Computed values

Compound; Space group; Case; Functional; Remark; Result; experiment
Ba6Re2N6O; R-3, #148; (0001)-plane biaxial strain: -0.8%; r²SCAN; doubtful: the run may have ended in a false, metastable or unconverged electronic or spin state; net magnetic moment 0.00 μB per atom; -
AgFe2SbTe4; Aem2, #39; (001)-plane biaxial strain: +2.4%; HSE06; -; largest spin moment on one atom 3.364 μB; -
MnFe2Pd2Ni7; Pmm2; +3% biaxial strain in the (001) plane; PBEsol; -; "density of states within about 0.4 eV of the Fermi level 0.888 states/eV per atom; spin polarisation near the Fermi level -42.58 %; largest spin moment on one atom 3.395 μB; energy relative to the unstrained cell 14.40 meV/atom; mean in-plane stress, positive in tension 6.274 GPa"; -
PdAgZnAl; P42/mmc, #131; -; BEEF-vdW; doubtful; density of states within about 0.4 eV of the Fermi level 0.248 states/eV per atom; -
Ba2AuIn7; P-4m2, #115; -; MS0; doubtful; density of states within about 0.2 eV of the Fermi level 0.331 states/eV per atom; -
Ti5Mo3; P4/mmm, #123; -; HSE06; -; calculated band gap 0.00 eV; Ti0.625Mo0.375 (alloy, bcc, Im-3m): band gap = 0 eV (a metal, no gap)
Mg2AuInS4; I-42m, #121; (001)-plane biaxial strain: +3%; r²SCAN; -; volume 23.6 Å³ per atom; -
titanium phosphide; Fm-3m, #225; -; WC+SOC; -; "density of states within about 0.2 eV of the Fermi level 0.664 states/eV per atom; mean Fermi velocity 5.054 10⁵ m/s"; -
RhNi4; I4/mmm, #139; -; r²SCAN; without LO-TO splitting; highest zone-center phonon frequency 284 cm⁻¹; -
La4Ni3O8; I4/mmm; at 6 GPa; PBEsol; -; calculated band gap 0.00 eV; -
C6H3I2NO3; P-1, #2; -; LDA; doubtful: it includes the strain energy of another functional's geometry; formation energy -0.19 eV per atom; -
A15 Zr3Au; -; -; HSE06; -; density of states within about 0.2 eV of the Fermi level 0.588 states/eV per atom; -
PbMg5S4Se2; P3m1, #156; -; r²SCAN; -; mean electron effective mass 1.15 electron masses; -
NiIn5; I4/mcm, #140; (001)-plane biaxial strain: +1.5%; PBEsol; -; volume 21.8 Å³ per atom; -
Pd3Ag2Bi; Cmmm, #65; -; PBEsol; -; density of states within about 0.2 eV of the Fermi level 0.365 states/eV per atom; -
chalcopyrite CuGaSe2; I-42d; +1.2% shear strain between [110] and [001]; r²SCAN0; -; calculated smallest direct gap 2.219 eV; unstrained CuGaSe2 (chalcopyrite, I-42d): band gap = 1.7 eV (direct)
K2TeCl4Br2; I4/mmm, #139; -; optB88-vdW; -; mean electron effective mass 0.46 electron masses; -
Ta3Cr5; Cmmm, #65; -1.5% axial strain in the [010] direction; r²SCAN; -; "lattice constant a 6.064 Å; lattice constant b 8.469 Å; lattice constant c 4.291 Å; density 12.10 g/cm³; mean distance to the nearest neighbour 2.583 Å; shortest distance from Cr to its first shell of neighbours 2.563 Å"; -
AuSbTe2; Cmmm, #65; -; AM05; doubtful; mean Fermi velocity 8.910 10⁵ m/s; -
TaTiPtSe6; Cm; at 1 GPa; rev-vdW-DF2; doubtful: this method may have relaxed the cell to another structure than the given one; volume 21.4 Å³ per atom; -
Zn3Hg2S4Se; I-4m2, #119; -; HSE06; -; calculated band gap 1.28 eV; -
CsVI6; F-43m, #216; -; r²SCAN; -; "density 4.377 g/cm³; mean distance to the nearest neighbour 2.874 Å; lattice constant a 11.28 Å; mean distance from the I site to its first shell of neighbours 2.715 Å"; -
Al7Sb5As2; R3m, #160; -; GW (G0W0 from PBEsol); -; calculated band gap 1.26 eV; -
K2NbBr4I2; I4/mmm, #139; -; SOGGA; -; formation energy -1.27 eV per atom; -